Calculated properties

When an isolated slab with 6 metal-atom layers built from bulk P21/c Hf0.5Zr0.5O2 in the (001) orientation (Hf and Zr in alternate planes, 2×1 cell, bare, doped with 2 N for O and 1 O vacancy per 53 Å² cell, dopants in the middle layers) is calculated with PBEsol on r2SCAN+rVV10 geometries (remark: not checked against measurements; the doped film is only metastable), the solution energy (taking up NH3 and giving off H2O) is 2.913 eV per N.
When an isolated slab with 6 metal-atom layers built from bulk P21/c ZrO2 in the (-111) orientation (with 2 H2O taken up on each face, doped with 2 N for O and 1 O vacancy per 44 Å² cell, dopants in the second cation layer) is calculated with LDA on r2SCAN+rVV10 geometries (remark: not checked against measurements), the solution energy (taking up NH3 and giving off H2O) is 3.075 eV per N.